Computed values

Within r²SCAN, ordered Zn0.5Cd0.5Te (P-4m2) (-1.5% uniaxial strain along [110]) is found to have an average volume per atom of 32 A^3/atom.
LuBiC3N6 (R3) (-1% biaxial strain in the (0001) plane) was studied in r²SCAN, where its average volume per atom equals 16 A^3/atom.